Calculated properties

Ge_Al in RuAl(110) (top surface layer, Al/Ru-terminated) was studied in rev-vdW-DF2, where its height of Ge above the clean surface's top atoms equals 0.06 Å, its displacement of Ge from the lattice site equals 0.06 Å, its distance from Ge to the nearest Ru equals 2.56 Å, its distance from Ge to the nearest Al equals 3.04 Å, its Bader charge of Ge equals 0.12 e and its largest displacement of a host atom equals 0.06 Å.
An F atom (bonded to Ge of the surface; F-surface Ge 1.76 Å) of reacted XeF2 (split into Xe (with no bond to the surface) and 2 × F (on Ge)) on bare Ge(100) slab with p(2×2) dimer buckling (coverage 0.78 per nm²) was studied in r2SCAN ΔSCF on r2SCAN+rVV10 geometries (remark: not checked against measurements; other products may be lower), where its core-level F 1s binding-energy shift (relative to F bonded to Xe in gaseous XeF2) equals -2.42 eV, its initial-state part of the F 1s shift (relative to F bonded to Xe in gaseous XeF2) equals -0.57 eV and its final-state (screening) part of the F 1s shift (relative to F bonded to Xe in gaseous XeF2) equals -1.85 eV.